Computed values

Compound  Space group  System  Method  Remark  Result
Al3Ir2  I4/mmm, No. 139  -  DFT-r2SCAN  -  volume 13.9 Å³/atom
CdCN2 (cadmium cyanamide)  R-3m, No. 166  (0001) plane strained biaxially by -2.4%, remaining dimensions unchanged  vdW-DF-cx  -  mean electron effective mass 0.71 m_e
B2 IrAl  Pm-3m  -0.75% biaxial strain in the (111) plane  DFT-HSE06  -  volume 13.2 Å³/atom
Cu2Ni9Fe  P4/mmm, No. 123  -  PET-OMat-S (machine-learned potential)  without LO-TO splitting  highest zone-center phonon frequency 286 cm-1
AlCu2Au  P4/mmm, No. 123  in the PdCu2Al lattice  SCAN+rVV10  -  density of states within about 0.2 eV of the Fermi level 0.275 states/eV per atom; mean Fermi velocity 10.87 10⁵ m/s
HfPbAg2O4  P-6m2, No. 187  -  DFT-r2SCAN  -  volume 16.6 Å³/atom
ZrTeBrI  R3m  -  HSE06+D3(BJ)  -  calculated band gap 0.91 eV
CrMn2Si  I4/mmm, No. 139  -  DFT (LDA)  doubtful  density of states within about 0.2 eV of the Fermi level 1.248 states/eV per atom; spin polarisation near the Fermi level 27.86 %; shear modulus (Hill average) 62.40 GPa; Young's modulus (Hill average) 173.1 GPa; elastic constant C11 385.9 GPa; elastic constant C12 162.4 GPa
InBPSb  P3m1, No. 156  -  WC  -  calculated smallest direct gap 0.433 eV
NiPtFe3Mn  Pmm2, No. 25  -  DFT-PBEsol  doubtful  density of states within about 0.2 eV of the Fermi level 0.919 states/eV per atom; spin polarisation near the Fermi level -13.87 %; largest spin moment on one atom 2.628 μB
NiMo2  I4/mcm, No. 140  -1.6% (001) biaxial strain  DFT-r2SCAN  -  lattice constant a 5.827 Å; lattice constant c 4.857 Å; density 10.09 g/cm³; mean distance to the nearest neighbour 2.471 Å; shortest distance from Mo to its first shell of neighbours 2.492 Å; longest distance from Mo to its first shell of neighbours 2.526 Å
InScZn3Se6  R3, No. 146  -  SevenNet-0 (machine-learned potential)  -  lowest optical phonon at the zone centre (negative if imaginary) 48.61 cm⁻¹